[rev-vdW-DF2//r2SCAN+rVV10] clean W(110), reaction [C2H3O2]* + Hf(MeCp)2Me2 → Me* + [C2H3O2]Hf(MeCp)2Me* (Hf(MeCp)2Me2 = dimethylbis(methylcyclopentadienyl)hafnium) at a full inhibitor layer of acetic acid (bound by AcOH → C2H3O2* + ½ H2; 7.4 per nm²), less one molecule per cell,, A = 1.48 nm² per cell (remark: not checked against measurements; from a constrained structure, not a true saddle; its electronic state is in doubt): reaction barrier from the adsorbed state = 4.60 eV
[transition-state theory on optB88-vdW//r2SCAN+rVV10] TiN(100) (clean surface), MoCl5 adsorbed on a full inhibitor layer of phenylphosphonic acid (bound by PhPO3H2 → PC6H6O3* + ½ H2; 4.5 per nm²), less one molecule per cell,, A = 1.78 nm² per cell (remark: not checked against measurements; each molecule is taken to wait as the bound ion; the adsorbed precursor is ionized, so this holds only at about one per cell; with estimated vibrations): Arrhenius desorption activation energy of the intact molecule at 400 °C = 1.82 eV, log10 of the molecular desorption rate constant in s⁻¹ at 250 °C = -0.7, log10 of the molecular desorption rate constant in s⁻¹ at 400 °C = 3.2, log10 of the molecular desorption rate constant in s⁻¹ at 550 °C = 5.7
[optB88-vdW//r2SCAN+rVV10] bare Ru(10-10), reaction MoCl5 → MoCl4* + Cl* at a full inhibitor layer of (dimethylamino)trimethylsilane (bound by SiMe3(NMe2) → SiC5H14N* + ½ H2; 2.2 per nm²), less one molecule per cell,, 0.92 nm² cell (remark: not checked against measurements; its electronic state is in doubt; r2SCAN+rVV10's magnetism here may be an artefact): ETS − E(separated reactants) = -5.36 eV, reaction barrier from the adsorbed state = 0.46 eV, TS energy on the inhibited surface relative to that on the uninhibited surface, each at its best site = 1.22 eV, ΔE, separated reactants → adsorbed products = -5.96 eV
[rev-vdW-DF2//r2SCAN+rVV10] amorphous HfO₂ film surface with an areal OH density of 6.7/nm², reaction O-H* + Hf(NMe2)4 → O-Hf(NMe2)3* + HNMe2 (Hf(NMe2)4 = tetrakis(dimethylamido)hafnium) at a full inhibitor layer of imidazole (bound by imidazole + OH* → C3H3N2* + H2O; 3.3 per nm²), less one molecule per cell,, A = 1.19 nm² per cell (remark: not checked against measurements; from a constrained structure, not a true saddle; one patch of a glass that a learned potential made): ETS − E(separated reactants) = -0.89 eV, reaction barrier from the adsorbed state = 0.16 eV, TS energy on the inhibited surface relative to that on the uninhibited surface, each at its best site = 0.78 eV
[transition-state theory on HSE06-D3(BJ)//r2SCAN+rVV10] dehydrated a-SiO₂ (1.4 free OH nm⁻², strained and exposed Si), HfCl4 adsorbed, A = 1.45 nm² per cell (remark: not checked against measurements; one patch of a glass that a learned potential made; the slab has a lower form): Arrhenius desorption activation energy of the intact molecule at 250 °C = 1.24 eV, log10 of the molecular desorption rate constant in s⁻¹ at 150 °C = 2.3, log10 of the molecular desorption rate constant in s⁻¹ at 250 °C = 5.2, log10 of the molecular desorption rate constant in s⁻¹ at 350 °C = 7.1, log10 of the molecular desorption rate constant in s⁻¹ at 450 °C = 8.4
[ωB97M-V//r2SCAN+rVV10] amorphous MoO₃ with an OH density of 4.1 nm⁻², as a model of native Mo oxide, reaction [C2H5O]* + MoO2Cl2 → Cl* + [C2H5O]MoO2Cl at a full inhibitor layer of ethanol (bound by EtOH + OH* → C2H5O* + H2O; 3.4 per nm²), less one molecule per cell,, A = 1.46 nm² per cell (remark: not checked against measurements; in the adsorbed product the ligand only bridges to the surface; one patch of a glass that a learned potential made): ΔE, separated reactants → adsorbed products = -0.84 eV
[optB88-vdW//r2SCAN+rVV10] model ruthenium native oxide, disordered RuO₂ on Ru(0001), OH density 3.8 per nm², reaction Ti(NMe2)4 → Ti(NMe2)3* + NMe2* (Ti(NMe2)4 = tetrakis(dimethylamido)titanium), A = 1.57 nm² per cell (remark: r2SCAN+rVV10 missed its lab check on barriers; includes a change of the surface's moments; includes a rearrangement of the surface; its electronic state is in doubt; one patch of a glass that a learned potential made; other bonds change too): reaction barrier from the adsorbed state = 1.52 eV
[transition-state theory on optB88-vdW//r2SCAN+rVV10] clean Mo(110), reaction MoO2Cl2 → MoOCl2* + O* at a full inhibitor layer of CF3C2H4SH (bound by CF3C2H4SH → C3H4SF3* + ½ H2; 5.9 per nm²), less one molecule per cell,, 1.54 nm² supercell, gas pressure 10 Pa (remark: not checked against measurements; from a constrained structure, not a true saddle; the inhibitors move aside, over an unknown barrier; the reference layer relaxed to a lower form; the top may be a constrained point on the way into the layer; with estimated vibrations): log10 of the rate constant from the adsorbed state in s⁻¹ at 400 °C = 4.8
[transition-state theory on r2SCAN+rVV10] clean Cu(111), reaction [C2H3O2]* + Ru(EtCp)(dmpd) → dmpd* + [C2H3O2]Ru(EtCp)* (Ru(EtCp)(dmpd) = (2,4-dimethylpentadienyl)(ethylcyclopentadienyl)ruthenium) at a full inhibitor layer of acetic acid (bound by AcOH → C2H3O2* + ½ H2; 6.7 per nm²), 1.48 nm² supercell, gas pressure 10 Pa (remark: not checked against measurements; a surface atom is drawn up, over an unknown barrier; from a constrained structure, not a true saddle; the final products' energy is unknown; with estimated vibrations): base-10 logarithm of the per-site net rate in s⁻¹ at 150 °C, assuming no competing reactions = -48.5, base-10 logarithm of the per-site net rate in s⁻¹ at 250 °C, assuming no competing reactions = -39.4, base-10 logarithm of the per-site net rate in s⁻¹ at 350 °C, assuming no competing reactions = -33.2
[rev-vdW-DF2//r2SCAN+rVV10] amorphous Al₂O₃ film surface with an areal OH density of 7.2/nm², reaction O-H* + MoCl5 → O-MoCl4* + HCl at a full inhibitor layer of 1,2-ethanedithiol (bound by ethanedithiol + OH* → C2H5S2* + H2O; 2.7 per nm²), A = 1.11 nm² per cell (remark: not checked against measurements; an unconfirmed saddle; one patch of a glass that a learned potential made; the slab has a lower form): ETS − E(separated reactants) = 0.53 eV, TS energy on the inhibited surface relative to that on the uninhibited surface, each at its best site = 1.54 eV